First-principles data

With HSE06+BSE, we obtain for SrCaZn2Cl8 (I-4, No. 82) an E_B of the lowest-lying direct exciton of 0.666 eV, an E_opt (first bright exciton) of 5.276 eV and an index of refraction n at a wavelength of 589 nm accounting for electron-hole attraction of 1.907.
Calculations on Sn2ZnN (P6_3/mmc, No. 194) with r2SCAN+SOC (remark: doubtful) yield a density of states within about 0.2 eV of the Fermi energy of 0.366 states/eV per atom.
Calculations on LiSr2AgO4 (P4/mmm, No. 123) (-1.5% strain applied along the [001] axis) with HSE06 yield an average transverse strain of 0.163 %.
Calculations on CdScInO4 (Imma) with PBEsol yield a VRH shear modulus G of 48.07 GPa, a Young's modulus (Voigt–Reuss–Hill average) of 129.9 GPa, a max. Γ phonon freq. (computed cell) of 600.5 cm^-1, an excess enthalpy over a mechanical mixture of Fd-3m CdIn2O4 and Fd-3m CdSc2O4 of 26.54 meV/atom, a Poisson's ratio (Hill) of 0.351 and a speed of sound (longitudinal, polycrystalline) of 5.932 km/s.
Calculations on BaMgTe2 (Cmcm, No. 63) with PBEsol+D3 yield a cell volume per atom of 34.8 Å3/atom.
Calculations on Cs2CuAuCl6 (I4/mmm) with SOGGA11 yield a cell volume per atom of 45.4 Å3/atom.
With PBEsol, we obtain for Be2Zn3S3Se2 (R3m, No. 160) an elastic Debye temperature θ_D of 382.3 K.
Calculations on NbTaRuC (P-6m2) with PET-OMAD-S (machine-learned potential) yield a VRH shear modulus G of 93.87 GPa, a Young's modulus (Voigt–Reuss–Hill average) of 250.2 GPa, a second-order elastic constant C11 of 416.7 GPa, a second-order elastic constant C12 of 140.0 GPa, a second-order elastic constant C13 of 168.2 GPa and a second-order elastic constant C33 of 459.7 GPa.
Calculations on Cu7Ge (Fm-3m, No. 225) with PET-OMat-S (machine-learned potential) yield a speed of sound (longitudinal, polycrystalline) of 4.519 km/s, a transverse sound velocity v_t of the polycrystalline aggregate of 2.167 km/s and an elastic Debye temperature θ_D of 314.4 K.
Calculations on LiCuIn2Te2Se2 (Fmm2) with PBE0-1/3 yield a bulk modulus K of 42 GPa.
With r²SCAN, we obtain for NaLiH4O2BrI (Pm, No. 6) a one-third of the trace of the high-frequency dielectric tensor of 2.766 and a long-wavelength refractive index n_∞ averaged over polarisation directions of 1.663.
Calculations on VWS3Se (P3m1, No. 156) with HSE06+D3(BJ) yield a bulk modulus K of 70 GPa.
With PET-OMat-S+D3(BJ) (machine-learned potential), we obtain for CsRbTe2 (Pmc21) (-1% biaxial strain in the (001) plane) a minimum optical phonon frequency ω_min at the Γ point (imaginary modes negative) of 29.09 cm^-1.
With PET-MAD-S 1.6+D3(BJ) (machine-learned potential), we obtain for ordered In0.4Ga0.6Sb (I-4m2, No. 119) a cell volume per atom of 30.8 Å3/atom.
With DD-RSH-CAM, we obtain for Zn2SnSe4 (I-4) (at 1.5 GPa) a calculated minimum direct band gap of 2.081 eV.
Calculations on LaSc5N6 (P-3m1) with PBEsol yield a bulk modulus K of 190 GPa.